HSE06 run on monoclinic Pt2Ge2TeSe (P2_1, No. 4), uniaxial strain ε = -2% along [010] finished: calculated Eg (direct) = 1.076 eV, elastic strain energy = 5.928 meV per atom, uniaxial normal stress (compression negative) = -4.933 GPa
AM05 run on tetragonal BaMgIn3 (I-4m2, No. 119) finished: average DOS within approximately ±0.2 eV of the Fermi level = 0.325 states/eV per atom
SevenNet-0 (machine-learned potential) run on monoclinic LuAg5 (C2/m, No. 12) finished: polycrystalline shear modulus in the Voigt-Reuss-Hill approximation = 18.65 GPa, VRH-averaged elastic modulus E = 51.79 GPa, polycrystalline Poisson's ratio ν (Hill average) = 0.388, speed of sound (longitudinal, polycrystalline) = 3.160 km s⁻¹, transverse elastic wave velocity in the polycrystal = 1.350 km s⁻¹, elastic-constant Debye temperature TD = 169.3 K
MS-B86bl run on RbKZnS (F-43m) finished: heat of formation = -0.41 eV per atom
HSE06 run on Ge2Bi2Te5, atomically thin sheet finished: calculated VBM–CBM gap = 1.26 eV
r²SCAN run on cubic Zn3GeO (Pm-3m, No. 221) finished: average DOS within approximately ±0.2 eV of the Fermi level = 0.254 states/eV per atom, C11 = 121.2 GPa, C12 = 89.90 GPa, C44 = -11.78 GPa
PBEsol run on FeCoPt2Ni4 (P-4m2) finished: average DOS within approximately ±0.4 eV of the Fermi level = 1.198 states/eV per atom, degree of spin polarisation around EF = -44.27 %, highest spin magnetic moment among all atomic sites = 2.872 μ_B
MACE-MPA-0 (machine-learned potential) run on tetragonal K2HfTaO6 (P4/mmm, No. 123) finished: B0 = 149 GPa
rVV10 run on orthorhombic carbon ditelluride (Cmce, No. 64) finished: cell volume per atom = 32.9 Å^3/atom
r²SCAN run on tetragonal Nb2MnAu9 (P4/mmm, No. 123) finished: net spin moment = 0.78 μB/atom
BEEF-vdW run on Cd7S3Te4 (R3m) (remark: doubtful: it includes the strain energy of another functional's geometry) finished: heat of formation = -0.50 eV per atom
SevenNet-l3i5+D3(BJ) (machine-learned potential) run on rhombohedral La6IrO12 (R-3, No. 148), biaxially strained by +3% in the (0001) plane finished: elastic strain energy = 16.55 meV per atom, direction-averaged in-plane stress σip (positive for tension) = 5.282 GPa
mTASK run on chalcopyrite-type CuPN2, uniaxial strain ε = -2.4% along [001] finished: electron effective mass = 0.37 mₑ
PBEsol0 run on trigonal SnCdSe2 (P3m1, No. 156) finished: calculated VBM–CBM gap = 1.19 eV
PBEsol run on W2MoSiC4 (P3m1), P3m1 order with 10% unlike pairs finished: calculated VBM–CBM gap = 0.00 eV
TASK run on monoclinic Zn4HgS2Te3 (Cm, No. 8) finished: calculated VBM–CBM gap = 1.74 eV
RPA@r2SCAN run on orthorhombic ScB3N4 (Amm2, No. 38), Imm2 ordering (remark: doubtful: a label or description may not fit the structure that was computed) finished: configurational energy (P-43m ordering taken as zero) = -237.7 meV per atom
GW (G0W0 from HSE06) run on hexagonal zinc telluride (P6_422, No. 181), biaxially strained by -1% in the (10-10) plane finished: calculated VBM–CBM gap = 1.52 eV; vs observed: unstrained ZnTe (cubic, F-43m): band gap 2.25 eV (300 K)
PBEsol run on orthorhombic Mo2IrCo2Pt3 (Pmm2, No. 25) finished: net spin moment = 0.43 μB/atom
HSE06+BSE run on cubic argon (Fm-3m, No. 225), at 4.5 GPa finished: binding energy of the first direct exciton = 1.508 eV, energy of the lowest optically active exciton = 9.405 eV, n_BSE(589 nm) = 1.564; vs observed: Ar (solid, Fm-3m) at ambient pressure: exciton binding energy 2.08 eV (20 K, n = 1 exciton, including central cell correction, vacuum ultraviolet reflectance), refractive index 1.29 (at 488 nm, 60 K)
SevenNet-0 (machine-learned potential) run on trigonal ZnHfF6 (P-31c, No. 163) finished: C44 = 33.51 GPa, polycrystalline Poisson's ratio ν (Hill average) = 0.137, speed of sound (longitudinal, polycrystalline) = 3.546 km s⁻¹, transverse elastic wave velocity in the polycrystal = 2.299 km s⁻¹, elastic-constant Debye temperature TD = 306.1 K
PBEsol+SOC run on tetragonal CrPt5 (P4/mmm, No. 123) finished: average DOS within approximately ±0.2 eV of the Fermi level = 1.136 states/eV per atom
LMBJ run on orthorhombic LuSeCl (Pmmn, No. 59) finished: electron effective mass = 1.68 mₑ
r2SCAN+rVV10 run on NbSn3S2Se6 (P3m1) finished: heat of formation = -0.58 eV per atom